DFT results

1. La₄Si₃O₁₂ (R3̄): MACE-MPA-0 (machine-learned potential) average volume per atom 11.1 Å³/atom